Computed values

* amorphous InGaZnO4 of low density (5.24 g/cm³), In atom (bonded to 5 O; 2.75 Å from the defect) at an O vacancy with one H 2.6 Å away (charge -1; as H on metal; the missing O was bonded to 2 In and 2 Zn; the metals nearest to the vacant site are In at 1.6 Å, In at 2.0 Å, Zn at 2.2 Å, Zn at 2.3 Å and Ga at 3.4 Å): r²SCAN (remark: such values missed their lab check, which had only other elements; a learned potential made the glass; metals trap two of the electrons, and in HSE06 such forms are almost never as stable as charge +1) ¹¹⁵In NMR quadrupolar coupling parameter C_Q 247 MHz, quadrupolar asymmetry 0.22
* amorphous In-Zn mixed oxide with a molar In-to-Zn ratio of 2:1, In atom (bonded to 5 O at 2.05 to 2.28 Å), non-defective cell, melt-quench realization 4: LAK on r²SCAN geometries (remark: such values missed their lab check, which had only other elements; a learned potential made the glass) ¹¹⁵In NMR quadrupolar coupling parameter C_Q 265 MHz
* amorphous In-Zn oxide (In:Zn = 5:1), In atom (bonded to 6 O and 1 H; to 6 O without the defect; 2.14 Å from the defect) at interstitial H (charge -1; as H on metal; nearest metals In at 1.8 Å, In at 1.9 Å, In at 2.1 Å, Zn at 3.1 Å and In at 3.4 Å): r²SCAN (remark: such values missed their lab check, which had only other elements; a learned potential made the glass; the structure isn't a minimum in HSE06; usually not the lowest form at this charge) ¹¹⁵In NMR quadrupolar coupling parameter C_Q 170 MHz, quadrupolar asymmetry 0.89
* amorphous In-Ga mixed oxide with a molar In-to-Ga ratio of 2:1, In atom (bonded to 6 O; 2.65 Å from the defect) at an O vacancy holding two H (charge +2; as one H on metal and a hydroxyl; the missing O was bonded to 1 In and 2 Ga; nearest metals Ga at 2.0 Å, Ga at 2.1 Å, In at 2.4 Å, In at 3.0 Å and Ga at 3.7 Å): HSE06 on r²SCAN geometries (remark: such values missed their lab check, which had only other elements; a learned potential made the glass) ¹¹⁵In NMR quadrupolar coupling parameter C_Q 266 MHz
* amorphous In-Ga-Zn-O (In:Ga:Zn = 2:1:3), In atom (bonded to 6 O; 3.95 Å from the defect) at an O vacancy holding one H (charge +1; as H on metal; the missing O was bonded to 2 In and 2 Zn; nearest metals Zn at 2.0 Å, In at 2.1 Å, In at 2.4 Å, Zn at 2.5 Å and Zn at 3.5 Å): HSE06 on r²SCAN geometries (remark: such values missed their lab check, which had only other elements; a learned potential made the glass) ¹¹⁵In NMR quadrupolar coupling parameter C_Q 153 MHz
* amorphous In-Ga-Zn-O (In:Ga:Zn = 3:1:1), In atom (bonded to 5 O; 3.22 Å from the defect) at an O vacancy with one H 3.6 Å away (charge -1; as H on metal; the missing O was bonded to 2 In and 1 Zn; the metals nearest to the vacant site are In at 1.6 Å, In at 2.1 Å, In at 2.2 Å, Zn at 2.6 Å and Zn at 3.1 Å): r²SCAN (remark: such values missed their lab check, which had only other elements; a learned potential made the glass; it may ionize in a larger cell; metals trap two of the electrons, and in HSE06 such forms are almost never as stable as charge +1) ¹¹⁵In NMR quadrupolar coupling parameter C_Q -318 MHz, quadrupolar asymmetry 0.54
* amorphous In-Ga-Zn oxide (In:Ga:Zn = 4:1:1), In atom (bonded to 5 O; 3.04 Å from the defect) at an O vacancy (charge +2; the missing O was bonded to 2 In and 1 Ga; nearest metals Ga at 2.2 Å, In at 2.3 Å, In at 2.4 Å, Zn at 3.0 Å and In at 3.0 Å): LAK on r²SCAN geometries (remark: such values missed their lab check, which had only other elements; a learned potential made the glass; includes a lasting rearrangement of the glass) ¹¹⁵In NMR quadrupolar coupling parameter C_Q 235 MHz
* amorphous In-Ga mixed oxide with a molar In-to-Ga ratio of 1:1, In atom (with a share of the trapped electrons; neighbours O at 2.12, 2.20, 2.25, 2.40 and 2.59 Å; nearest metal In at 2.70 Å; 2.92 Å from the defect) at interstitial H (charge -1; as a hydroxyl; nearest metals Ga at 2.3 Å, Ga at 2.6 Å, In at 2.6 Å, In at 2.9 Å and Ga at 3.1 Å): LAK on r²SCAN geometries (remark: such values missed their lab check, which had only other elements; a learned potential made the glass; metals trap two of the electrons, and in HSE06 such forms are almost never as stable as charge +1; includes a lasting rearrangement of the glass) ¹¹⁵In NMR quadrupolar coupling parameter C_Q -306 MHz, quadrupolar asymmetry 0.19
* amorphous In-Ga-Zn-O (In:Ga:Zn = 2:3:1), In atom (bonded to 5 O; 3.14 Å from the defect) at an O vacancy (charge +2; the missing O was bonded to 1 In and 2 Ga; nearest metals Ga at 2.2 Å, In at 2.2 Å, Ga at 2.8 Å, Zn at 3.0 Å and In at 3.1 Å): LAK on r²SCAN geometries (remark: such values missed their lab check, which had only other elements; a learned potential made the glass; the sign means little, as η is near 1) ¹¹⁵In NMR quadrupolar coupling parameter C_Q -154 MHz
* glassy In₂O₃, In atom (bonded to 5 O at 2.12 to 2.18 Å) (the higher in coupling of 2 such), non-defective cell, melt-quench realization 7: LAK on r²SCAN geometries (remark: such values missed their lab check, which had only other elements; a learned potential made the glass) ¹¹⁵In NMR quadrupolar coupling parameter C_Q 378 MHz
* amorphous In-Zn mixed oxide with a molar In-to-Zn ratio of 1:1, In atom (bonded to 5 O; 2.96 Å from the defect) at an O vacancy with one H 2.0 Å away (charge -1; as H on metal; the missing O was bonded to 3 In and 1 Zn; the metals nearest to the vacant site are Zn at 1.5 Å, In at 2.0 Å, In at 2.3 Å, In at 2.8 Å and In at 3.0 Å): LAK on r²SCAN geometries (remark: such values missed their lab check, which had only other elements; a learned potential made the glass; it may ionize in a larger cell; metals trap two of the electrons, and in HSE06 such forms are almost never as stable as charge +1) ¹¹⁵In NMR quadrupolar coupling parameter C_Q -82 MHz
* amorphous In-Zn mixed oxide with a molar In-to-Zn ratio of 1:2, In atom (bonded to 5 O; 3.21 Å from the defect) at interstitial H (charge -1; as a hydroxyl; nearest metals Zn at 2.3 Å, Zn at 2.4 Å, In at 2.8 Å, Zn at 3.0 Å and In at 3.0 Å): LAK on r²SCAN geometries (remark: such values missed their lab check, which had only other elements; a learned potential made the glass; it may ionize in a larger cell; metals trap two of the electrons, and in HSE06 such forms are almost never as stable as charge +1) ¹¹⁵In NMR quadrupolar coupling parameter C_Q 248 MHz
* amorphous In-Ga oxide (In:Ga = 3:1), In atom (bonded to 5 O; 3.53 Å from the defect) at an O vacancy holding two H (charge 0; as two H on metals; the missing O was bonded to 4 In; nearest metals In at 2.2 Å, In at 2.2 Å, In at 2.2 Å, In at 2.4 Å and In at 3.7 Å): r²SCAN (remark: such values missed their lab check, which had only other elements; a learned potential made the glass) ¹¹⁵In NMR quadrupolar coupling parameter C_Q 298 MHz, quadrupolar asymmetry 0.58
* amorphous In-Ga-Zn-O (In:Ga:Zn = 5:1:6), In atom (bonded to 5 O at 2.07 to 2.21 Å), non-defective cell, melt-quench realization 5: r²SCAN with semicore states (remark: such values missed their lab check, which had only other elements; a learned potential made the glass) ¹¹⁵In NMR quadrupolar coupling parameter C_Q -228 MHz
* amorphous In-Ga-Zn-O (In:Ga:Zn = 10:1:1), In atom (bonded to 6 O; 3.86 Å from the defect) at interstitial H (charge -1; as H on metal; nearest metals In at 1.8 Å, In at 2.8 Å, Zn at 2.9 Å, Ga at 3.2 Å and In at 3.2 Å): r²SCAN (remark: such values missed their lab check, which had only other elements; a learned potential made the glass; usually not the lowest form at this charge; includes a lasting rearrangement of the glass; the sign means little, as η is near 1) ¹¹⁵In NMR quadrupolar coupling parameter C_Q -214 MHz, quadrupolar asymmetry 0.96
* amorphous In-Ga-Zn oxide (In:Ga:Zn = 2:1:2), In atom (bonded to 6 O; 2.80 Å from the defect) at interstitial H (charge -1; as a hydroxyl; nearest metals In at 2.6 Å, In at 2.7 Å, Ga at 2.7 Å, In at 2.8 Å and In at 3.0 Å): LAK on r²SCAN geometries (remark: such values missed their lab check, which had only other elements; a learned potential made the glass; it may ionize in a larger cell; metals trap two of the electrons, and in HSE06 such forms are almost never as stable as charge +1; includes a lasting rearrangement of the glass) ¹¹⁵In NMR quadrupolar coupling parameter C_Q -312 MHz
* amorphous In-Ga-Zn oxide (In:Ga:Zn = 1:4:1), In atom (bonded to 6 O; 3.98 Å from the defect) at an O vacancy holding one H (charge -1; as H on metal; the missing O was bonded to 3 Ga; nearest metals Ga at 1.5 Å, Ga at 2.1 Å, Ga at 2.4 Å, Ga at 3.7 Å and Ga at 3.8 Å): r²SCAN (remark: such values missed their lab check, which had only other elements; a learned potential made the glass; metals trap two of the electrons, and in HSE06 such forms are almost never as stable as charge +1) ¹¹⁵In NMR quadrupolar coupling parameter C_Q 227 MHz, quadrupolar asymmetry 0.32
* amorphous In-Ga-Zn-O (In:Ga:Zn = 1:1:2), In atom (bonded to 6 O at 2.14 to 2.58 Å), non-defective cell, melt-quench realization 7: LAK on r²SCAN geometries (remark: such values missed their lab check, which had only other elements; a learned potential made the glass) ¹¹⁵In NMR quadrupolar coupling parameter C_Q 230 MHz